Computed values

## ScSr2TaO6 [Pmm2]
MACE-MPA-0 (machine-learned potential) results
lowest optical phonon at the zone centre (negative if imaginary): -56.38 cm⁻¹

## delta-WN [P-6m2], +2.4% uniaxial strain along [1-100]
DFT-LDA results
lowest optical phonon at the zone centre (negative if imaginary): 463.9 cm⁻¹

## ZrSiTe [P4/nmm], -3% uniaxial strain along [110], other dimensions held
PBE+D3(BJ) results
lowest optical phonon at the zone centre (negative if imaginary): 89.20 cm⁻¹

## In$_3$Al$_4$P$_3$As$_4$ [R3m, No. 160]
PET-OMAD-S+D3(BJ) (machine-learned potential) results
lowest optical phonon at the zone centre (negative if imaginary): 31.37 cm⁻¹

## Ga$_3$Al$_3$As$_5$Sb [P3m1, No. 156], under biaxial strain of +2% in the (0001) plane
GGA-PBEsol results
lowest optical phonon at the zone centre (negative if imaginary): 37.17 cm⁻¹

## HfTaSi$_4$ (hafnium tantalum silicide) [F222, No. 22]
PET-OMat-S (machine-learned potential) results
lowest optical phonon at the zone centre (negative if imaginary): 121.8 cm⁻¹

## Ga2TeSe, sheet, -1% uniaxial strain along a shortest lattice vector
GGA-PBE results
lowest optical phonon at the zone centre (negative if imaginary): 47.54 cm⁻¹

## zirconium(IV) telluride (ZrTe$_2$) [P-3m1, No. 164]
PBE+D3(BJ) results
lowest optical phonon at the zone centre (negative if imaginary): 100.8 cm⁻¹